Calculated properties

AlN (aluminium nitride), As dopant on an Al site (As_Al), charge +2, atom: N with 1 As at 1.82 Å and 3 Al at 1.97 to 1.99 Å, 1.8 Å from the defect | HSE06 ΔSCF on r²SCAN geometries (remark: such values missed their lab check) | ΔBE(N 1s) vs. defect-free bulk: 2.48 eV
dissociative electron ionisation of an isolated BCl(NH2)2 molecule giving neutral B(NH2)2, Cl⁺ and 2 outgoing electrons | B2GP-PLYP-D3(BJ)//ωB97X-D3(BJ) (remark: not checked against measurements) | Eth (thermochemical, 0 K): 18.12 eV
gaseous MoHF2, name: difluorohydridomolybdenum | binary-encounter-Bethe (BEB) theory on Hartree-Fock orbitals with an ωB97M-V threshold (remark: not checked against measurements; Hartree-Fock's electronic state may differ from DFT's) | total electron impact ionisation cross-section at 10 eV: 0.0421 Å² | total electron impact ionisation cross-section at 12 eV: 0.191 Å² | total electron impact ionisation cross-section at 15 eV: 0.650 Å² | total electron impact ionisation cross-section at 20 eV: 1.73 Å² | total electron impact ionisation cross-section at 30 eV: 3.77 Å² | total electron impact ionisation cross-section at 50 eV: 5.60 Å²
gaseous TeOF, name: fluorooxotellurium | ωB97X-D3(BJ) | Te partial atomic charge (Hirshfeld): 0.58 e | O partial atomic charge (Hirshfeld): -0.35 e | F partial atomic charge (Hirshfeld): -0.23 e | net Hirshfeld spin population at the Te site: 0.60 | net Hirshfeld spin population at the O site: 0.36 | net Hirshfeld spin population at the F site: 0.04
isolated neutral Cd–Ba atom pair, lowest electronic state found, positive if the Ba end is positive | scalar-relativistic r²SCAN | μ(R = 2.4 Å): 7.79 D | μ(R = 2.6 Å): 1.74 D | μ(R = 2.8 Å): 1.80 D | μ(R = 3 Å): 2.01 D | μ(R = 3.25 Å): 2.31 D | μ(R = 3.5 Å): 0.70 D
Sc in place of Al paired with O in place of N at the 180° domain wall on (11-20) in wurtzite AlN, the armchair inversion boundary, charge +1, defect at (0.333, 0.667, 0) and (-0.333, 0.333, 0) of the non-polar parent's cell, one defect per 107 Å² of wall | PBEsol on r²SCAN+rVV10 geometries (remark: not checked against measurements; uncorrected for its images' field, which can attract the wall) | binding energy between defect and domain wall, Eb > 0 for attraction: 0.166 eV | absolute difference in defect energy between the two domains: 0.000 eV
B4C [Cm], Cl on C's site, on the 2a site with 4 B neighbours at a mean 1.56 Å, in the growth that favours it most, with chemical potentials relative to the elements of -1.49 eV for Cl and -0.55 eV for C | r²SCAN with HSE06 band edges (remark: not converged with the cell's size; not checked against measurements) | formation energy (charge +2, Fermi level at VBM): 4.42 eV | formation energy (charge +1, Fermi level at VBM): 5.70 eV | formation energy (charge 0, Fermi level at VBM): 7.90 eV | formation energy (charge -1, Fermi level at VBM): 11.12 eV | formation energy (charge -2, Fermi level at VBM): 14.18 eV | E_form (EF at midgap): 7.60 eV
amorphous Ga2O3, Ga atom (bonded to 5 O; 3.81 Å from the defect) at interstitial H (charge +1; as a hydroxyl; nearest metals Ga at 2.5 Å, Ga at 2.6 Å, Ga at 2.9 Å, Ga at 3.0 Å and Ga at 3.3 Å) | LAK on r²SCAN geometries (remark: such values missed their lab check; a learned potential made the glass) | ⁷¹Ga NMR quadrupolar coupling parameter C_Q: 15.8 MHz
Ru (0001), bare, tricarbonyl(trimethylenemethane)ruthenium adsorbed on a full inhibitor layer of CF3COOH (bound by CF3COOH → C2O2F3* + ½ H2; 6.3 per nm²), less one molecule per cell,, 1.57 nm² cell, gas at 10 Pa | transition-state theory on rev-vdW-DF2//r²SCAN+rVV10 (remark: not checked against measurements; with estimated vibrations) | log10 θeq of the intact molecule at 250 °C, neglecting reactions: -12.0
Si (elemental silicon), interstitial Cr atom (Cr_i), charge +1, 5 unpaired electrons, no free-carrier scattering, 1e20 defects/cm³, 300 K, relaxation-time approximation | r²SCAN + T-matrix and Boltzmann transport (remark: this method missed its lab check on dopants that give free carriers; leaves out scattering by the defect's spin or reorientation) | frequency below which phonons contribute 50% of κL: 1.5 THz | phonon MFP Λ at κ_cum/κL = 50%: 1500 nm
reaction Si2H6* → 2 SiH3* on Mo/Si-terminated tetragonal MoSi2(110) | harmonic transition-state theory on r²SCAN+rVV10//rev-vdW-DF2 (remark: the same calculation in rev-vdW-DF2 missed its lab check on barriers; an adsorbate has partly split; it probably has a faster way to split) | log10 k_fwd (s⁻¹) at 200 °C: 7.6 | log10 k_fwd (s⁻¹) at 300 °C: 8.4 | log10 k_fwd (s⁻¹) at 400 °C: 9.0
a-InGaZnO4 model prepared by cooling at 3 K/ps, In atom (neighbours O at 2.04, 2.14, 2.28, 2.41 and 2.58 Å; H at 1.78 Å; nearest metal In at 3.14 Å; 1.78 Å from the defect) at an O vacancy holding one H (charge -1; as H on metal; the missing O was bonded to 2 In and 1 Zn; nearest metals Zn at 1.4 Å, Ga at 1.5 Å, In at 2.4 Å, Zn at 2.9 Å and Zn at 3.5 Å) | LAK ΔSCF on r²SCAN geometries (remark: not checked against measurements; a learned potential made the glass; metals trap two of the electrons, and in HSE06 such forms are almost never as stable as charge +1; without the cell's charged background, about 0.2 eV higher per unit of positive charge) | EB(In 3d) − ⟨EB(In 3d, defect-free film)⟩: 0.23 eV
SiN* dissociation to N* and Si* on the Si-terminated (112) surface of tetragonal WSi2 | r²SCAN+rVV10//rev-vdW-DF2 (remark: the same calculation in rev-vdW-DF2 missed its lab check; the surface itself rearranges; the saddle has no imaginary mode on a rigid slab) | activation energy from the adsorbed reactant: 0.55 eV
TaN (tantalum(III) nitride) [P-6m2], randomly distributed Si_Ta substitutional defects, 11.8 per 100 lattice sites, or 24% of the Ta sites | DFT-PBEsol (remark: many defects may have changed form on relaxing) | volumetric mass density: 12.4 g/cm3 | volume dilatation referred to a perfect lattice of as many sites (uncertain by no less than 0.5 percentage points): 0.2 %
fivefold-coordinated site on the α-AlF3 (01-12) surface, vacancy left by removing a top Al atom (originally bonded to 5 F) and 3 F, 1.92 nm² cell | RPBE//r²SCAN+rVV10 (remark: not checked against measurements) | change in energy once the other metal atoms can change sites: -0.23 eV
amorphous In-Ga-Zn oxide (In:Ga:Zn = 2:1:2), Zn atom (neighbours O at 1.89, 1.90 and 1.97 Å; nearest metal Ga at 2.89 Å; 2.1 Å from the defect) at an O vacancy (charge +1; the missing O was bonded to 1 In, 1 Ga and 1 Zn; nearest metals Ga at 1.9 Å, Zn at 2.1 Å, Zn at 2.6 Å, In at 3.0 Å and Ga at 3.7 Å) | DFT-r2SCAN (remark: not checked against measurements; a learned potential made the glass; the isotropic part lacks core polarization; this form is never the stable one in HSE06) | Fermi contact term a_iso for ⁶⁷Zn: 102 MHz | ⁶⁷Zn hyperfine principal value (smallest in magnitude): 91.0 MHz | principal value of A(⁶⁷Zn) with the second-largest magnitude: 95.0 MHz | ⁶⁷Zn hyperfine coupling Azz (largest-magnitude principal value): 120 MHz
neutral complex [Ag(OH)(H2O)] in water, linear, singlet | ωB97M-V/SMD//B3LYP-D4 with no outer waters | Wiberg bond order of the Ag–hydroxide bond: 0.34 | Wiberg bond index (WBI) of the Ag–water bond: 0.17
reaction 3 CoSi(s) + CoCp(CO)2(g) → 2 Co2Si(s) + SiO2(s) + 23/4 C(s) + 5/4 CH4(g) | RPBE//rev-vdW-DF2 (remark: this method missed its lab check, putting depositions too far uphill) | reaction energy from total electronic energies: -5.27 eV | free energy change of the reaction at 200 °C, 1 bar of each gas: -4.82 eV | free energy change of the reaction at 300 °C, 1 bar of each gas: -4.73 eV | free energy change of the reaction at 400 °C, 1 bar of each gas: -4.63 eV
amorphous In-Ga-Zn oxide (In:Ga:Zn = 3:1:1), O atom (neighbours In at 2.08 Å (which has 6 O), In at 2.17 Å (5 O), In at 2.18 Å (4 O); 2.82 Å from the defect) at an O vacancy (charge 0; the missing O was bonded to 3 In; nearest metals In at 1.9 Å, In at 1.9 Å, In at 2.0 Å, Ga at 3.5 Å and In at 3.8 Å) | HSE06 ΔSCF on r²SCAN geometries (remark: not checked against measurements; a learned potential made the glass) | EB(O 1s) − ⟨EB(O 1s, defect-free film)⟩: -0.56 eV
beryllium-doped wurtzite ZnO (25% of cation sites), stress-free, one quasi-random Zn36Be12O48 cell, uniform polarization reversal through the layered hexagonal structure | r²SCAN+rVV10 | volume per cation site at the transition state: 20.64 Å3 | saddle-point c/a ratio: 1.441 | computed band-gap energy (at the transition state): 2.10 eV
amorphous In-Ga-Zn oxide (In:Ga:Zn = 2:2:1), O atom (of a hydroxyl; neighbours Ga at 1.92 Å (which has 5 O), In at 2.29 Å (6 O), In at 2.43 Å (5 O); H at 1.004 Å; 1.0 Å from the defect) at interstitial H (charge -1; as a hydroxyl; nearest metals Ga at 2.4 Å, Zn at 2.6 Å, Zn at 2.6 Å, In at 2.8 Å and Ga at 2.9 Å) | LAK ΔSCF on r²SCAN geometries (remark: a learned potential made the glass; it may ionize in a larger cell; metals trap two of the electrons, and in HSE06 such forms are almost never as stable as charge +1; without the cell's charged background, about 0.2 eV higher per unit of positive charge) | EB(O 1s) − ⟨EB(O 1s, defect-free film)⟩: 1.42 eV
zinc-blende cadmium monosulfide [F-43m], interstitial Si atom (Si_i) | DD-RSH-CAM (remark: the guest may have taken a host atom's site) | minimum Si–S interatomic distance in charge state +4: 2.15 Å | minimum Si–S interatomic distance in charge state +2: 2.19 Å
dissociation of adsorbed CHCHC into adsorbed CCHC and H on O-precovered Rh(111) (7.9 O atoms per nm²), 1.01 nm² cell | r²SCAN+rVV10//rev-vdW-DF2 (remark: not checked against measurements; the layer rearranges into a higher form than its reference, and a lower one may exist; the search may have missed a lower arrangement of the layer; the slab's lower magnetic state isn't used) | ΔE_rxn (species adsorbed separately): 0.56 eV
amorphous multicomponent oxide with In, Ga and Zn cations in a mole ratio of 1:4:1, In atom (neighbours O at 2.08, 2.13, 2.15, 2.25 and 2.27 Å; nearest metal Ga at 2.85 Å; 2.31 Å from the defect) at an O vacancy (charge +1; the missing O was bonded to 1 In, 2 Ga and 1 Zn; nearest metals Ga at 1.8 Å, In at 2.3 Å, Zn at 2.7 Å, Ga at 2.8 Å and Zn at 3.2 Å) | DFT-r2SCAN (remark: a learned potential made the glass; this form is never the stable one in HSE06) | local s spin magnetization inside the PAW sphere: 0.033 electrons | l = 1 projected spin population in the atom's PAW augmentation sphere: 0.026 electrons | d contribution to the atomic spin moment inside the PAW sphere: 0.010 electrons